Computed values

Task: estimate the harmonic transition-state theory on r²SCAN+rVV10//rev-vdW-DF2 result for the dissociation of adsorbed CH<sub>3</sub>CH(CH<sub>3</sub>)OH into adsorbed CH<sub>3</sub>C(CH<sub>3</sub>)OH and H on Ir(111) with 1.9 preadsorbed Cp ligands per nm² (lateral cell area: 1.61 nm²) (remark: the same calculation in rev-vdW-DF2 missed its lab check on clean surfaces' barriers; the layer has a lower arrangement that the search missed; any barrier to entering the layer is left out; may be too fast, as any rise to the separated fragments isn't counted).
Answer: common logarithm of the reaction probability per surface collision from the gas phase at 300 °C, layer blocking not included -2.3

Task: estimate the harmonic transition-state theory on r²SCAN+rVV10//rev-vdW-DF2 result for the reaction (CH3)2NNH2* → N(CH3)2* + NH2* on Mo(110) precovered with 2.3 (EtCp) per nm² (1.75 nm² cell) (remark: the same calculation in rev-vdW-DF2 missed its lab check on clean surfaces' barriers; any barrier to entering the layer is left out; may be too fast, as any rise to the separated fragments isn't counted).
Answer: common logarithm of the reaction probability per surface collision from the gas phase at 300 °C, layer blocking not included -0.7

Q: What does harmonic transition-state theory on rev-vdW-DF2 give for RuOF₄* → RuF₄* + O* on Ru(0001) precovered with 4.9 C₂H₅/nm² (slab cell with a surface area of 1.02 nm²) (remark: this method missed its lab check on clean surfaces' barriers; the layer has a lower arrangement that the search missed; the saddle has no imaginary mode on a rigid slab; the search may have missed a lower arrangement of the layer; any barrier to entering the layer is left out; may be too fast, as any rise to the separated fragments isn't counted)?
A: The common logarithm of the reaction probability per surface collision from the gas phase at 300 °C, layer blocking not included is 0.0.

Task: estimate the harmonic transition-state theory on rev-vdW-DF2 result for the reaction Rh(CH2CHCH2)(CO)2* → Rh(CH2CHCH2)(CO)* + CO* on Rh(111) precovered with 7.9 O per nm² (1.01 nm² cell) (remark: this method missed its lab check on clean surfaces' barriers; the saddle has no imaginary mode on a rigid slab; the layer rearranges into a higher form than its reference, and a lower one may exist; the search may have missed a lower arrangement of the layer; may be too fast, as any rise to the separated fragments isn't counted).
Answer: common logarithm of the reaction probability per surface collision from the gas phase at 300 °C, layer blocking not included 0.0

Q: What does harmonic transition-state theory on optB88-vdW//rev-vdW-DF2 give for Si<sub>3</sub>H<sub>8</sub>* → SiH<sub>3</sub>SiH<sub>2</sub>* + SiH<sub>3</sub>* on Cl-precovered (8.5 nm⁻²) Co/Si-terminated CoSi(100) (lateral cell area: 1.17 nm²) (remark: the same calculation in rev-vdW-DF2 missed its lab check on clean surfaces' barriers; the surface itself rearranges; no saddle, and the path may rise further)?
A: The common logarithm of the reaction probability per surface collision from the gas phase at 300 °C, layer blocking not included is -21.4.